r2SCAN+rVV10 predicts that Tb₂Au₂In in P4/mbm, no. 127 has a share of the equilibrium shape on {001} of 1 %.
r2SCANh gives Ti₇Sn(CO₃)₁₆ in P1̄, no. 2 a calculated band gap with spin-orbit coupling of 3.30 eV, a density of 2.83 g/cm³ and an energy above competing phases of 43 meV/atom.
RPBE predicts that a (112̄0) slab of ZnAlSbTe in R3m, no. 160 has an adsorption energy of H by RPBE of 0.46 eV.
HSE06 predicts that Li₄OBr₂ in I4/mmm, no. 139 has a calculated least direct gap of 6.26 eV.
r²SCAN predicts that Sr₃SO₆ in R3̄, no. 148 has a net moment of 0.00 μB/atom.
r²SCAN gives a (001) slab of HfTaSe in P4/nmm, no. 129 a surface energy of 0.08 J/m2.
a learned potential, on slabs that it relaxed and DFT didn't predicts that double perovskite Ho₂NiMnO₆ has a mean surface energy of the equilibrium shape, from slabs that a learned potential relaxed and DFT didn't of 1.74 J/m², a share of the equilibrium shape on its main form of face, from slabs that a learned potential relaxed and DFT didn't of 30 %, a flatness of the equilibrium shape, from slabs that a learned potential relaxed and DFT didn't of 1.01, an elongation of the equilibrium shape, from slabs that a learned potential relaxed and DFT didn't of 1.04 and a sphericity of the equilibrium shape, from slabs that a learned potential relaxed and DFT didn't of 0.941.
r2SCAN+rVV10 gives Rh₂CuSb in Fm3̄m, no. 225 a plasma frequency along a of 5.11 eV, a plasma frequency along b of 5.11 eV, a plasma frequency along c of 5.11 eV and a highest plasma frequency of any direction of 5.11 eV.